Simulation summary

When Mn2O(PO4) (P-1) is calculated with HSE, the theoretical energy gap is 1.81 eV.
We ran r2SCAN+rVV10 on Pa2Se4Cl (Ima2) and found that its N(EF) is 0.25 per eV per atom.
We ran r²SCAN on MnSiB (P21/m) and found that its solar absorptance αs (opaque) is 52 %, its visible light transmission (VLT) through a 10 nm film is 18 %, its width of the hyperbolic region is 0.00 eV and its mean imaginary dielectric constant ε₂ due to interband transitions at wavelengths of 800 to 2500 nm is 15.
We ran r²SCAN on YCu9Si2 (I41/amd) and found that its yttrium 4d density of states at the Fermi energy per eV per yttrium atom is 1.22, its copper 3d density of states at the Fermi energy per eV per copper atom is 0.17 and its silicon 3p density of states at the Fermi energy per eV per silicon atom is 0.74.
When V5GaAl2 (I4/mmm) is calculated with r²SCAN, the number of 3d electrons per vanadium atom in filled states is 4.0, the DOS-weighted average of E − EF over occupied V 3d states is -1.60 eV, the number of 4s electrons per gallium atom in filled states is 1.2, the DOS-weighted average of E − EF over occupied Ga 4s states is -7.31 eV, the number of 4p electrons per gallium atom in filled states is 2.7 and the DOS-weighted average of E − EF over occupied Ga 4p states is -2.98 eV.
When MgZr3Co2 (P4/mmm) is calculated with r²SCAN, the maximum spin moment within an atomic sphere is 1.57 μ_B.
When Sr2PdPt3Ge4 (P-4m2) is calculated with r²SCAN, the formation energy is -0.84 eV/atom.
When C12H14CoN4O6 (P-1) is calculated with r2SCAN+rVV10, the electron effective mass at 28° from the a axis is 0.92 mₑ, the electron effective mass at 16° from [101] is 2.1 mₑ and the effective mass of electrons (18° from the normal to the a–c plane) is 4.4 mₑ.
We ran r²SCAN on Mg2Ni2AuZn5 (P4/mbm) and found that its maximum ρλ over the transport axes is 12.7 ×10⁻¹⁶ Ω m².
We ran r²SCAN on ErAl3 (R-3m) and found that its ħω_p is 4.01 eV, its Fermi-surface rms average of vF is 6.59 ×10⁵ m/s, its ρ0λ product is 21.5 ×10⁻¹⁶ Ω m², its ωp,min is 3.94 eV, its largest principal plasma frequency is 4.15 eV and its ρλ along the most favorable axis is 20.2 ×10⁻¹⁶ Ω m².
When MgPtSn2 (P21/m) is calculated with r²SCAN, the average volume of magnesium atoms by Bader partitioning is 7.5 Å3, the average volume of platinum atoms by Bader partitioning is 29.2 Å3 and the average volume of tin atoms by Bader partitioning is 24.5 Å3.
When FeZrSbO6 (P312) is calculated with r2SCAN+U, the B0 is 206 GPa.
We ran r²SCAN on YIr2B2C (I4/mmm) (remark: metallic, and in good metals electrons carry most of the heat) and found that its electronic thermal conductivity κe at 300 K estimated using the Wiedemann-Franz law is 50 W m⁻¹ K⁻¹, its B/G is 3.41, its speed of sound (longitudinal) is 5.47 km/s, its shear wave velocity is 2.51 km/s, its mean sound velocity vm is 2.83 km/s, its Debye temperature θD is 363 K and its theoretical minimum κL is 1.1 W m⁻¹ K⁻¹.
We ran r²SCAN on Sr2Pt2Ga (C2/c) and found that its width of the hyperbolic region is 0.00 eV and its mean imaginary dielectric constant ε₂ due to interband transitions at wavelengths of 800 to 2500 nm is 35.
When La2Pt6Sn (C2/m) is calculated with r²SCAN, the number of 5s electrons per tin atom in filled states is 1.3, the DOS-weighted average of E − EF over occupied Sn 5s states is -8.70 eV, the number of 5p electrons per tin atom in filled states is 2.6 and the DOS-weighted average of E − EF over occupied Sn 5p states is -4.11 eV.
When MgPd6In8 (R-3) is calculated with r²SCAN, the Re(ε) at 633 nm is -1.2 and the imaginary dielectric function ε2(633 nm) is 19.
We ran r²SCAN on Zn7Al (P-6m2) and found that its average volume per atom is 14.8 Å³ per atom.
When YMn6Sn4Ge2 (P6/mmm) is calculated with r²SCAN, the nearest-neighbour bond length d(Mn–Ge) is 2.58 Å, the nearest-neighbour bond length d(Mn–Sn) is 2.86 Å, the smallest tin–tin separation d_min is 2.86 Å and the nearest-neighbour bond length d(Y–Sn) is 2.97 Å.
We ran r2SCAN+rVV10 on Rh2Se (Cmcm) and found that its G is 39.6 GPa, its elastic modulus (E) is 99.3 GPa, its Poisson ratio is 0.25, its crystallographic density Dx is 8.74 g/cm^3, its hydrostatic bulk modulus is 47.1 GPa and its Ranganathan–Ostoja-Starzewski anisotropy index is 4.4.
We ran r²SCAN on CaMn2Si2C (P4/mmm) and found that its width of the hyperbolic region is 0.00 eV and its mean imaginary dielectric constant ε₂ due to interband transitions at wavelengths of 800 to 2500 nm is 35.
When Ag4GaAl2 (P3m1) is calculated with r²SCAN, the formation energy is -0.01 eV/atom.
We ran r²SCAN on Sr2Ga2S5 (Pbca) and found that its hole effective mass along the c axis is 0.58 mₑ, its effective hole mass parallel to a is 1.6 mₑ and its b-axis hole mass mh,b is 4.9 mₑ.
We ran r²SCAN on Zr4Mo2Ga3C3 (C2/c) and found that its number of 4d electrons per zirconium atom in filled states is 2.9, its DOS-weighted average of E − EF over occupied Zr 4d states is -3.04 eV, its number of 4d electrons per molybdenum atom in filled states is 5.1, its DOS-weighted average of E − EF over occupied Mo 4d states is -3.19 eV, its number of 4s electrons per gallium atom in filled states is 1.1 and its DOS-weighted average of E − EF over occupied Ga 4s states is -6.57 eV.
We ran r2SCAN+rVV10 on KCaInCl6 (P-31c) and found that its EFG Vzz (Cl) is 10.4 ×10²¹ V/m², its chlorine electric field gradient (EFG) asymmetry parameter is 0.43, its Cl quadrupolar coupling magnitude is 20.6 MHz and its max. NQR freq. (Cl) is 10.6 MHz.